Within r2SCANh, Ho-211 (BaHo₂CuO₅) (remark: 4f levels left out) is found to have a calculated E_gap of 3.00 eV.